First-principles data

- a free-standing (110) film of 8 cation layers cut from monoclinic (P21/c) HfO2, with 1 NH3 taken up on each face per 38 Å² cell: r2SCAN+rVV10 (remark: not checked against measurements; the lowest empty level may be a vacuum state; sensitive to the arrangement of H; the k-mesh can miss a band edge) electron affinity (mean of both faces) 0.59 eV, theoretical band gap (counting any surface states) 4.20 eV
- vacuum-separated Hf₀.₅Zr₀.₅O₂ (010) slab containing 6 cation layers and constructed from the monoclinic structure (space group P21/c), Hf and Zr ordered on alternating planes, unpassivated: one-shot HSE06 on r2SCAN+rVV10 orbitals and geometries (remark: not checked against measurements; the k-mesh can miss a band edge) electron affinity (from the bulk band edge, mean of both faces) 3.45 eV
- a free-standing (001) film of 6 cation layers cut from tetragonal (P42/nmc) ZrO2, indexed on a 3.6 × 3.6 × 5.2 Å cell, 2×1 cell, bare: HSE06 on r2SCAN+rVV10 geometries (remark: not checked against measurements; the k-mesh can miss a band edge) electron affinity (from the bulk band edge, mean of both faces) 3.14 eV